DFT-PBEsol run on titanium nitride in Fm-3m, (243) surface plane, unreconstructed step, vicinal (111) with N-terminated terraces, second-lowest-energy edge in PBEsol at midway chemical potentials, least-coordinated atom N (2 neighbours), stoichiometric (remark: not checked against measurements) finished: vacuum work function = 6.5 eV; vs lab value: TiN (Fm-3m): work function = 4.7 eV
LDA on rescaled PBEsol geometries run on rhodium in Fm-3m, (5 3 -1)-oriented surface, stepped surface with (110) terraces, unreconstructed (remark: not checked against measurements) finished: vacuum work function = 5.0 eV
DFT-r2SCAN run on yttrium in P6_3/mmc, (0001) surface plane, slab thickness 17.1 Å, relaxed 1×1 surface cell, interlayer spacing at the cut 2.85 Å (remark: a lower, probably false magnetic state was set aside) finished: vacuum work function = 3.2 eV; vs lab value: Y (hcp, P63/mmc): work function = 3.1 eV (polycrystal)